First-principles data

We ran r²SCAN+rVV10 on Si substituting for Hf paired with an O vacancy at the 180° domain wall on (010) in polar orthorhombic (Pca2₁) HfO$_{2}$ (with the tetragonal pattern reversed and the polar layers in register, which is locally Pbca, charge 0, defect at (0, 0, 0) and (0.25, -0.25, 0.25) of the non-polar parent's cell, 3-fold O site, one defect per 53 Å² of wall, wall moving with oxygen crossing the cation plane) (remark: not checked against measurements) and found that its barrier to the wall stepping through the defect in the more favourable direction is 0.417 eV, its barrier to the wall stepping through the defect in the less favourable direction is 0.912 eV, its ΔE$_{barrier}$ for the DW to pass the defect, overall, easier direction is 1.618 eV, its overall activation energy for the domain wall to cross the defect, harder direction is 1.618 eV and its clean-wall barrier for an equal wall area is 0.826 eV.

When the decomposition CH$_{3}$CHNHCH$_{3}$* → CH$_{3}$CNHCH$_{3}$* + H* over Ni-terminated δ-Ni$_{2}$Si(100), indexed with b < a < c is calculated with rev-vdW-DF2, the d(C–H) at the transition state for the bond being cleaved is 1.58 Å, the ν‡ (magnitude of the imaginary frequency, fixed slab) is 811 cm-1, the net charge on the adsorbate at the saddle point (Bader partitioning) is 0.11 e and the ZPE difference between transition state and initial state is -0.21 eV.

When the CH$_{2}$C(CH)CH$_{2}$_ads → CH$_{2}$C(CH)CH_ads + H_ads step on the Ru/Si-terminated surface of CsCl-type RuSi(110) is calculated with optB88-vdW//rev-vdW-DF2 (remark: not checked against measurements), the reaction energy E$_{rxn}$, non-interacting separate adsorbates is 0.64 eV.

When the reaction Si-CH3 + H2 → Si-H + CH4 of one molecule with one Si-CH3 bond in organosilicate glass (SiCOH) in porous form (methyl:Si = 2:3, cell formula Si$_{27}$C$_{18}$O$_{45}$H$_{54}$) (at one 1.84 Å bond picked as typical, with the attacked Si bonded to 3 O and 1 C, and the leaving C to 3 H and 1 Si at angles of 111°, 111° and 111° to the bond, at the transition state) is calculated with r²SCAN+rVV10 (remark: the glass is a bond-switching model; other bonds change too), the Bader charge on the attacked Si atom is 3.19 e, the net atomic charge of the leaving C from Bader analysis is -0.47 e, the AIM charge on the attacking hydrogen atom from the reactant molecule is -0.51 e and the Bader charge q(H) of the transferred atom is 0.10 e.